First-principles data

[HSE06 ΔSCF on r²SCAN+rVV10 geometries] α-cristobalite SiO2(101) with 4.9 Q³ silanols/nm², C atom (in C4H10AlO4; bonded to 3 H and Al) of the adsorbed product of the step O-AlMe(OiPr)* + O3 → O-AlMe(OCMe2-OOOH)* (earlier: AlMe2(OiPr) monomer binds at O-H and loses Me as CH4), θ = 0.61 nm⁻² (remark: its lab check passed, but had no case like this; the product may have lower forms): EB(C 1s) (adsorbate-free surface E_vac = 0, calibrated to one experimental line) = 288.97 eV